| compound | space group | method | bulk resistivity times mean free path along the axis where the product is largest [×10⁻¹⁶ Ω m²] |
|---|---|---|---|
| MgMn2FeC | P4/mmm, #123 | DFT-r2SCAN | 25.6 |